First-principles data

Task: estimate the r²SCAN+U result for murdochite-type Ni6MnO8 [Fm-3m].
Answer: local magnetic moment on Mn 2.66 Bohr magnetons

Task: estimate the r²SCAN+rVV10 result for Ca₆MnP₅ [P6₃/mcm].
Answer: local magnetic moment on Mn 3.31 Bohr magnetons

Q: What does DFT (r2SCAN) give for CeEu₂B₂N₄ [Immm]?
A: The local magnetic moment on Ce is 0.54 Bohr magnetons, the local magnetic moment on Eu is 6.41 Bohr magnetons and the local magnetic moment on N is -0.08 Bohr magnetons.

Q: What does r²SCAN+rVV10 give for Mn2PtTe6 [P-31m]?
A: The local magnetic moment on Mn is 3.69 Bohr magnetons and the local magnetic moment on Te is -0.13 Bohr magnetons.

Q: What does DFT (r2SCAN) give for NiAm₆Si₂S₁₄ [P3]?
A: The local magnetic moment on Ni is -1.38 Bohr magnetons.

Q: What does r²SCAN+rVV10 give for Rb₃AcPu₂S₆ [C2/m]?
A: The local magnetic moment on Pu is 4.76 Bohr magnetons.

Task: estimate the DFT (r2SCAN) result for Rb₅Hg₃F₁₂ [P6̄2m].
Answer: local magnetic moment on Hg 0.11 Bohr magnetons

Task: estimate the r²SCAN+U result for K₃UF₇ [I4₁/a].
Answer: local magnetic moment on U 1.65 Bohr magnetons

Task: estimate the DFT (r2SCAN) result for ZrNi3Si2 [P6/mmm].
Answer: local magnetic moment on Zr 0.34 Bohr magnetons and local magnetic moment on Ni 0.39 Bohr magnetons

Task: estimate the DFT (r2SCAN) result for CoPd₅P [P4/mmm].
Answer: local magnetic moment on Co 2.48 Bohr magnetons

Q: What does DFT (r2SCAN) give for Ta₅Mo₄Co [P4/mmm]?
A: The local magnetic moment on Co is 1.56 Bohr magnetons.

Task: estimate the DFT (r2SCAN) result for GdTaSi [P4/nmm].
Answer: local magnetic moment on Gd 7.28 Bohr magnetons, local magnetic moment on Ta -0.04 Bohr magnetons and local magnetic moment on Si -0.06 Bohr magnetons

Task: estimate the r²SCAN+rVV10 result for EuICl [Pnma].
Answer: local magnetic moment on Eu 6.89 Bohr magnetons and local magnetic moment on I -0.03 Bohr magnetons

Task: estimate the r²SCAN+rVV10 result for C24H22Cl2CoN6O2 [P-1].
Answer: local magnetic moment on Co 2.58 Bohr magnetons and local magnetic moment on Cl 0.05 Bohr magnetons

Task: estimate the r²SCAN+rVV10 result for CsRbEu₂Bi₂ [P4mm].
Answer: local magnetic moment on Eu 6.94 Bohr magnetons

Q: What does r²SCAN+U+rVV10 give for serpentine Ni₃Ge₂O₅(OH)₄ [P31m]?
A: The local magnetic moment on Ni is 1.71 Bohr magnetons.

Task: estimate the DFT (r2SCAN) result for Cd₂PdNpO₆ [C2/m].
Answer: local magnetic moment on Np 0.95 Bohr magnetons

Q: What does r²SCAN+rVV10 give for NaPu₂Cl₆ [P4₂/mnm]?
A: The local magnetic moment on Pu is 5.11 Bohr magnetons.

Task: estimate the DFT (r2SCAN) result for Co₅Ni₄Pt [P1].
Answer: local magnetic moment on Pt 0.37 Bohr magnetons

Q: What does DFT (r2SCAN) give for CeMnH₅ [Cmcm]?
A: The local magnetic moment on Ce is 0.76 Bohr magnetons and the local magnetic moment on Mn is -0.73 Bohr magnetons.

Q: What does r²SCAN+U give for Ag₂PbNpBr₈ [P1̄]?
A: The local magnetic moment on Np is 3.00 Bohr magnetons.

Q: What does DFT (r2SCAN) give for SrCoZn [Imma]?
A: The local magnetic moment on Sr is -0.10 Bohr magnetons, the local magnetic moment on Co is 1.70 Bohr magnetons and the local magnetic moment on Zn is -0.06 Bohr magnetons.

Q: What does DFT (r2SCAN) give for Sr2CaPuO6 [P21/c]?
A: The local magnetic moment on Pu is 2.04 Bohr magnetons.

Task: estimate the DFT (r2SCAN) result for Cs₂CuH₄F₁₀ [P2₁/c].
Answer: local magnetic moment on Cu 0.55 Bohr magnetons

Q: What does DFT (r2SCAN) give for Fe₂Ni [P3̄m1]?
A: The local magnetic moment on Fe is 2.87 Bohr magnetons and the local magnetic moment on Ni is 0.97 Bohr magnetons.

Q: What does DFT (r2SCAN) give for Na₂Tl₃RuO₆ [C2/m]?
A: The local magnetic moment on Ru is 0.96 Bohr magnetons.

Task: estimate the DFT (r2SCAN) result for Ag₃SnBr₂F₆ [C2/m].
Answer: local magnetic moment on Br 0.11 Bohr magnetons

Q: What does DFT (r2SCAN) give for La₃Sc₄Ga₄ [Immm]?
A: The local magnetic moment on Sc is 0.26 Bohr magnetons.

Task: estimate the r²SCAN+U result for Cs₂AgPuCl₆ [Fm3̄m].
Answer: local magnetic moment on Pu 4.70 Bohr magnetons

Task: estimate the r²SCAN+U result for Ca₃Cr₂O₈ [C2].
Answer: local magnetic moment on Cr 0.78 Bohr magnetons

Task: estimate the r²SCAN+rVV10 result for PaHIBr [R3m].
Answer: local magnetic moment on Pa 1.18 Bohr magnetons and local magnetic moment on H 0.03 Bohr magnetons

Q: What does DFT (r2SCAN) give for VAlB [Cmcm]?
A: The local magnetic moment on V is 0.20 Bohr magnetons.